gas-phase dissociative ionization e⁻ + InMe(OSiMe3) → InMe⁺ + OSiMe3 + 2 e⁻ | B2GP-PLYP-D3(BJ)//ωB97X-D3(BJ) (remark: not checked against measurements) | thermochemical threshold energy at 0 K: 10.07 eV
gas-phase dissociative ionization e⁻ + ZnH(SMe) → Zn(SMe) + H⁺ + 2 e⁻ | CCSD(T)//ωB97X-D3(BJ) (remark: not checked against measurements) | thermochemical threshold energy at 0 K: 16.95 eV
gas-phase dissociative electron attachment e⁻ + GeF(dmamp) → GeF⁻ + dmamp, dmamp: 1-dimethylamino-2-methyl-2-propoxo | r²SCAN-D4//ωB97X-D3(BJ) (remark: not checked against measurements) | thermochemical threshold energy at 0 K: 3.32 eV
the gas-phase dissociative electron attachment e⁻ + HfCl2(NMe2) → HfCl2⁻ + NMe2 | B2GP-PLYP-D3(BJ)//ωB97X-D3(BJ) (remark: not checked against measurements) | thermochemical threshold energy at 0 K: 2.86 eV
gas-phase dissociative ionization e⁻ + TiMeF2 → TiF2 + CH3⁺ + 2 e⁻ | CCSD(T)//ωB97X-D3(BJ) (remark: not checked against measurements) | thermochemical threshold energy at 0 K: 12.68 eV
dissociative ionization of gaseous VO(NH<sub>2</sub>) into V(NH<sub>2</sub>) + O⁺ + 2 e⁻ by electron impact | r²SCAN-D4//ωB97X-D3(BJ) (remark: not checked against measurements) | thermochemical threshold energy at 0 K: 20.03 eV
dissociative electron attachment to gas-phase ClNO<sub>2</sub> giving ClNO⁻ (a weakly bound complex of fragments) + O | CCSD(T)//ωB97X-D3(BJ) (remark: not checked against measurements) | thermochemical threshold energy at 0 K: 0.74 eV
the gas-phase dissociative ionization e⁻ + IrCl(CO) → IrCl + CO⁺ + 2 e⁻ | r²SCAN-D4//ωB97X-D3(BJ) (remark: not checked against measurements) | thermochemical threshold energy at 0 K: 16.78 eV
the gas-phase dissociative ionization e⁻ + Lu(OH)2 → Lu(OH)⁺ + OH + 2 e⁻ | r²SCAN-D4//ωB97X-D3(BJ) (remark: not checked against measurements) | thermochemical threshold energy at 0 K: 11.19 eV
the gas-phase dissociative electron attachment e⁻ + Co(C2Me2)(CO)(NO) → Co(CO)(NO)⁻ + MeC≡CMe, C2Me2: 2-butyne | B2GP-PLYP-D3(BJ)//ωB97X-D3(BJ) (remark: not checked against measurements) | thermochemical threshold energy at 0 K: 0.27 eV
gas-phase dissociative ionization e⁻ + InH(NMe2)2 → In(NMe2)2⁺ + H + 2 e⁻ | ωB97M-V//ωB97X-D3(BJ) (remark: not checked against measurements; a ground state's spin is unsure) | thermochemical threshold energy at 0 K: 9.39 eV
gas-phase dissociative ionization e⁻ + Ru(C2Me2)(CO)3 → Ru(CO)3⁺ + MeC≡CMe + 2 e⁻, C2Me2: 2-butyne | B2GP-PLYP-D3(BJ)//ωB97X-D3(BJ) (remark: not checked against measurements) | thermochemical threshold energy at 0 K: 9.81 eV
gas-phase dissociative ionization e⁻ + Hf(MeCp)Me → Hf(MeCp)⁺ + CH3 + 2 e⁻ | ωB97M-V//ωB97X-D3(BJ) (remark: not checked against measurements; spin-contaminated; a ground state's spin is unsure) | thermochemical threshold energy at 0 K: 9.00 eV
dissociative ionization of gaseous NbOF into NbF + O⁺ + 2 e⁻ by electron impact | ωB97M-V//ωB97X-D3(BJ) (remark: not checked against measurements) | thermochemical threshold energy at 0 K: 21.14 eV
gas-phase dissociative ionization e⁻ + TaCl3(OiPr) → TaCl3⁺ + OiPr + 2 e⁻ | B2GP-PLYP-D3(BJ)//ωB97X-D3(BJ) (remark: not checked against measurements) | thermochemical threshold energy at 0 K: 12.30 eV
the gas-phase dissociative ionization e⁻ + Ru(CO)(NH3) → Ru(NH3) + CO⁺ + 2 e⁻ | CCSD(T)//ωB97X-D3(BJ) (remark: not checked against measurements; a ground state's spin is unsure) | thermochemical threshold energy at 0 K: 16.79 eV
gas-phase ion-pair formation e⁻ + SnMe3(SiMe3) → SnMe3⁻ + SiMe3⁺ + e⁻ | B2GP-PLYP-D3(BJ)//ωB97X-D3(BJ) (remark: not checked against measurements) | thermochemical threshold energy at 0 K: 7.58 eV
the gas-phase dissociative ionization e⁻ + WOS → WS + O⁺ + 2 e⁻ | r²SCAN-D4//ωB97X-D3(BJ) (remark: not checked against measurements; a ground state's spin is unsure) | thermochemical threshold energy at 0 K: 21.29 eV
the gas-phase dissociative ionization e⁻ + Mo(CF3)F5 → MoF5⁺ + CF3 + 2 e⁻ | PBE0-D3(BJ)//ωB97X-D3(BJ) (remark: not checked against measurements) | thermochemical threshold energy at 0 K: 10.86 eV
SiF<sub>2</sub>I⁻ formation by electron attachment to gas-phase SiHF<sub>2</sub>I with loss of a neutral hydrogen atom | PBE0-D3(BJ)//ωB97X-D3(BJ) (remark: not checked against measurements) | thermochemical threshold energy at 0 K: 0.98 eV
gas-phase ion-pair formation e⁻ + dmap → (CH3)2NCH2C(O)CH3⁺ + H⁻ + e⁻, parent molecule: 1-dimethylamino-2-propoxyl radical | CCSD(T)//ωB97X-D3(BJ) (remark: not checked against measurements) | thermochemical threshold energy at 0 K: 7.56 eV
the gas-phase ion-pair formation e⁻ + CrO → Cr⁺ + O⁻ + e⁻ | CCSD(T)//ωB97X-D3(BJ) (remark: not checked against measurements; some of this molecule's thresholds have a large triples correction) | thermochemical threshold energy at 0 K: 9.97 eV
gas-phase dissociative ionization e⁻ + BCl3(PMe3) → BCl2(PMe3)⁺ + Cl + 2 e⁻ | B2GP-PLYP-D3(BJ)//ωB97X-D3(BJ) (remark: not checked against measurements) | thermochemical threshold energy at 0 K: 9.93 eV
gas-phase ion-pair dissociation e⁻ + RuBr<sub>3</sub> → RuBr<sub>2</sub>⁺ + Br⁻ + e⁻ | PBE0-D3(BJ)//ωB97X-D3(BJ) (remark: not checked against measurements; a ground state's spin is unsure) | thermochemical threshold energy at 0 K: 8.03 eV